Calculated properties

| formula | symmetry | theory | remark | bulk modulus [GPa] |
|---|---|---|---|---|
| ordered Hf0.75Zr0.25 | Cmmm, orthorhombic | PET-OMat-S (machine-learned potential) | - | 88 |
| ordered ZnSe0.4Te0.6 | R3m, rhombohedral | Stillinger-Weber (force field) | - | 70 |
| BeMgAsH | P3m1, trigonal | DFT (PBEsol) | - | 70 |
| WZrS4 | Cm, monoclinic | GFN1-xTB (tight binding) | doubtful: it relaxed to a cell whose proportions differ from the given one's by over 8% | 54 |